- amorphous SiO2 with 4.1 OH per nm², band of the rock of CH3 bonded to Si (mixed with the torsion of OH bonded to Si; the 2nd highest in wavenumber of 3 such; one mode per cell) at the reacting site after the step O-H* + SiMe3(OMe) → O-SiMe2(OMe)* + CH4, 1.5 nm² cell: GGA-PBEsol (remark: not checked against measurements; one small patch, and a learned potential made the glass; the product may have lower forms) per-cell infrared absorption intensity for light polarized normal to the surface 8.1 km/mol